First-principles data

cubic perovskite CsCaF3 (Pm-3m) / DD-RSH-CAM with spin-orbit coupling / calculated excess of the least direct gap over the band gap by DD-RSH-CAM 0.00 eV
Cs2AgRhCl6 (Fm-3m) / DD-RSH-CAM with spin-orbit coupling / calculated excess of the least direct gap over the band gap by DD-RSH-CAM 0.22 eV
SrMg2N2 (P-3m1) / DD-RSH-CAM with spin-orbit coupling / calculated excess of the least direct gap over the band gap by DD-RSH-CAM 0.00 eV
CdS2O7 (C2) / DD-RSH-CAM with spin-orbit coupling / calculated excess of the least direct gap over the band gap by DD-RSH-CAM 0.18 eV
Mg3H(BH4)5 (Cc) / DD-RSH-CAM / calculated excess of the least direct gap over the band gap by DD-RSH-CAM 0.13 eV
rutile GeO2 (P42/mnm) / DD-RSH-CAM with spin-orbit coupling / calculated excess of the least direct gap over the band gap by DD-RSH-CAM 0.00 eV
NaBeAs (P63/mmc) / DD-RSH-CAM with spin-orbit coupling / calculated excess of the least direct gap over the band gap by DD-RSH-CAM 0.29 eV
BaSi2O5 (Pnma) / DD-RSH-CAM with spin-orbit coupling / calculated excess of the least direct gap over the band gap by DD-RSH-CAM 0.15 eV